Computed values

## 2H-YCuO2 (space group P6_3/mmc, No. 194)
GW (G0W0@r2SCAN) results
calculated bandgap: 3.65 eV
lab value: YCuO2 (phase not stated): optical gap = 3.5 eV

## CaZn2SeO6 (space group R-3), on the lattice of CaZn2TeO6
GAM results
calculated bandgap: 1.90 eV

## RbVN2 (space group I-42d, No. 122)
HLE16 results
calculated bandgap: 0.50 eV

## Ti5Ta (space group P-62m, No. 189)
r²SCAN results
calculated bandgap: 0.00 eV

## KNbO3 (space group Amm2), +0.8% biaxial strain in the (010) plane
DFT-LDA results
calculated bandgap: 2.02 eV

## Cu2NiSiO4 (space group P2/m, No. 10), +1.6% strain along [001], no Poisson relaxation
r²SCAN results
calculated bandgap: 1.48 eV

## Zr4GaGeC2 (space group P-6m2)
AM05 results
calculated bandgap: 0.00 eV

## Al3PAs2 (space group Imm2), +3% biaxial strain in the (001) plane
B3LYP results
calculated bandgap: 2.48 eV

## Al4PAs2Sb (space group P-4m2, No. 115)
r²SCAN results
calculated bandgap: 1.37 eV

## WTiSi2 (space group P2_1/m, No. 11)
GGA-PBEsol results
calculated bandgap: 0.00 eV

## MgHf2Ir3 (space group P4/mmm, No. 123)
GGA-PBEsol results
calculated bandgap: 0.00 eV

## Rb3TeH (space group Pm-3m, No. 221)
DD-RSH-CAM results
calculated bandgap: 4.43 eV